We ran r²SCAN on a random alloy of CaRh0.25Sn0.75O3 in Pnma and found that its enthalpy of mixing is 18.8 meV per atom, its enthalpic interaction parameter is 0.501 eV per shared site, its spin magnetisation per atom is 0.05 μB per atom, its mass per unit volume is 5.56 g/cm³ and its excess volume relative to Vegard's law is 0.2 %.
When a random alloy of Pb0.633Ru0.367Te in Fm-3m is calculated with r²SCAN+rVV10 (remark: The cell didn't keep the structure that is given, since its atoms moved up to 1.8 Å from their sites, so its values are those of a distorted form), the enthalpy of mixing is 31.4 meV per atom, the enthalpic interaction parameter is 0.270 eV per shared site, the mass per unit volume is 8.67 g/cm³ and the excess volume relative to Vegard's law is 0.4 %.
We ran r²SCAN+rVV10 on a random alloy of Mo0.143Sn0.857S2 in P-3m1 and found that its enthalpy of mixing is 21.7 meV per atom, its enthalpic interaction parameter is 0.531 eV per shared site, its spin magnetisation per atom is 0.03 μB per atom, its mass per unit volume is 4.39 g/cm³ and its excess volume relative to Vegard's law is 1.7 %.
When a random alloy of CuSc0.9In0.1O2 in R-3m is calculated with r²SCAN, the enthalpy of mixing is 5.4 meV per atom, the enthalpic interaction parameter is 0.241 eV per shared site, the mass per unit volume is 4.78 g/cm³ and the excess volume relative to Vegard's law is 0.1 %.
When a random alloy of S0.067Te0.933 in P3121 is calculated with r²SCAN+rVV10, the enthalpy of mixing is 10.8 meV per atom, the enthalpic interaction parameter is 0.173 eV per shared site, the mass per unit volume is 6.00 g/cm³ and the excess volume relative to Vegard's law is -0.2 %.
We ran r²SCAN+rVV10 on a random alloy of Zn0.378Mg0.622Te in F-43m and found that its enthalpy of mixing is 15.2 meV per atom, its enthalpic interaction parameter is 0.130 eV per shared site, its mass per unit volume is 4.44 g/cm³ and its excess volume relative to Vegard's law is 0.0 %.
When a random alloy of BAs0.246P0.754 in F-43m is calculated with r²SCAN, the enthalpy of mixing is 8.7 meV per atom, the enthalpic interaction parameter is 0.094 eV per shared site, the mass per unit volume is 3.60 g/cm³ and the excess volume relative to Vegard's law is -0.1 %.
We ran r²SCAN on a random alloy of Ni0.375Mg0.625S in Fm-3m and found that its enthalpy of mixing is 48.3 meV per atom, its enthalpic interaction parameter is 0.412 eV per shared site, its mass per unit volume is 3.52 g/cm³ and its excess volume relative to Vegard's law is 0.9 %.